With RPBE ΔSCF on r²SCAN+rVV10 geometries, we obtain for a surface Mo atom (bonded to H and 10 Mo, and to S of the adsorbate; 0.1 Å above the adsorbate-free surface's top heavy atom) beside reacted PhSH (split into C6H5S (on Mo) and H (on Mo)) on clean (110) surface of molybdenum (θ = 0.89 nm⁻²) (remark: its lab check passed, but had no case like this; other products may be lower) a core-level Mo 3d5/2 binding energy (from the Fermi level, calibrated to one measured line) of 227.81 eV and a core-level Mo 3d5/2 binding-energy shift (relative to the substrate's own line) of -0.09 eV.